| Crystal | Space group | Theory | Remark | net magnetization [Bohr magnetons per atom] |
|---|---|---|---|---|
| Rb2KAsF6 | Fm-3m, cubic | r²SCAN | - | 0.00 |
| Hf6Fe16Si7 | Fm-3m, cubic | r²SCAN | - | 0.00 |
| Sr2NiIrO6 | I4/m, tetragonal | r²SCAN | - | 0.00 |
| Mn6FeCo | P4/mmm, tetragonal | r²SCAN | - | 1.10 |
| Ti4N | Cmmm, orthorhombic | r²SCAN | - | 0.00 |
| Sr5(BO3)3I | C222_1, orthorhombic | PBE0 | - | 0.00 |
| Mg2GaCr3S8 | R-3m, rhombohedral | r²SCAN | - | 0.00 |
| NbNi15Sb4 | C2/m, monoclinic | r²SCAN | - | 0.00 |
| GeV3O9 | Cc, monoclinic | r2SCAN+U | the magnetic order is undecided | 0.08 |
| TaMoCo6 | P-6m2 | r²SCAN | - | 0.00 |
| AgMnAs2O7 | P2_1/c, monoclinic | r2SCAN+U | the magnetic order is undecided | 0.00 |
| Sc7Tl3 | Immm, orthorhombic | r²SCAN | the magnetic order is undecided | 0.39 |